Computed values

Calculations on Al2CaSiN4 in Pmn21, #31 (absolute temperature 600 K) with r²SCAN yield a median mean free path Λ of thermal energy carriers of 61 nm, a median group speed of heat-conducting phonon modes of 5.0 km s⁻¹ and a thermal-conductivity-weighted median phonon lifetime of 9.7 ps.
With r2SCAN + spin-orbit coupling, we obtain for ZnCa2PN in P21/m, #11 an intrinsic thermopower at 600 K of 516 μV/K and an intrinsic thermopower at 900 K of 372 μV/K.
Calculations on AlGeO3 in P-31m, #162 with r²SCAN yield an average volume per atom of 12 A^3/atom.
With r2SCAN+rVV10 and r2SCAN, we obtain for Sr9As4S15 in R3m, #160 (remark: signs depend on the cell's orientation) a piezoelectric charge constant (d15) of -3.8 pC/N, a piezoelectric charge constant (d22) of -1.3 pC/N, a piezoelectric charge constant (d31) of -2.7 pC/N and a piezoelectric charge constant (d33) of 8.4 pC/N.
With r2SCAN + spin-orbit coupling, we obtain for valence-band holes in InAsSe in Pnma, #62 (remark: The undoped crystal's own electrons and holes change the coefficient by 10 μV/K or more up to 10¹⁸ per cm³ at 900 K, and the second set's often at heavier doping and lower temperature too. Those values hang on the gap, and on giving electrons and holes the same relaxation time. r2SCAN usually makes a gap too narrow. HSE06 gives these bands a gap of 1.22 eV) a maximum power factor divided by relaxation time at 300 K of 13 ×10¹⁰ W/(m K² s), a maximum power factor divided by relaxation time at 600 K of 28 ×10¹⁰ W/(m K² s) and a maximum power factor divided by relaxation time at 900 K of 37 ×10¹⁰ W/(m K² s).
With r²SCAN, we obtain for AlPO4·2H2O in P21/c, #14 a root-mean-square displacement of phosphorus atoms along a at 298 K of 0.061 angstrom, a square root of the b-axis mean-square displacement of P at 298 K of 0.063 angstrom, an rms thermal displacement of P atoms parallel to c at 298 K of 0.067 angstrom, a root-mean-square displacement of oxygen atoms along a at 298 K of 0.091 angstrom, a square root of the b-axis mean-square displacement of O at 298 K of 0.092 angstrom and an rms thermal displacement of O atoms parallel to c at 298 K of 0.114 angstrom.
Calculations on conduction electrons in skutterudite iridium triantimonide with HSE06 + spin-orbit coupling yield a thermopower at 900 K for a doping level of 1e+18 cm⁻³ of -273 μV/K, a thermopower at 900 K for a doping level of 1e+19 cm⁻³ of -485 μV/K, a thermopower at 900 K for a doping level of 1e+20 cm⁻³ of -308 μV/K and a thermopower at 900 K for a doping level of 1e+21 cm⁻³ of -158 μV/K.
Calculations on AgCa2SbO6 in P21/m, #11 with r²SCAN (remark: without LO-TO splitting) yield an ω_max(Γ) of 726 cm⁻¹.